## Ba3SrPb2Ti2O12 (space group R-3)
r2SCAN meta-GGA results
net spin moment: 0.00 Bohr magnetons per atom

## ScTi3V4W4B8C4 (space group Amm2)
DFT (PBEsol) results
net spin moment: 0.00 Bohr magnetons per atom

## TiNi9Ge2 (space group P4/mmm)
r2SCAN meta-GGA results
net spin moment: 0.00 Bohr magnetons per atom

## Ta6AlC6O2 (space group P-4m2)
r2SCAN meta-GGA results
net spin moment: 0.00 Bohr magnetons per atom

## Hf5NiSb3 (space group P6_3/mcm)
r2SCAN+rVV10 results
net spin moment: 0.00 Bohr magnetons per atom

## BeAl2O4 (space group Pnma)
r2SCAN meta-GGA results
net spin moment: 0.00 Bohr magnetons per atom

## Tl3Sr2YO8 (space group Pmc2_1)
r2SCAN meta-GGA results
net spin moment: 0.00 Bohr magnetons per atom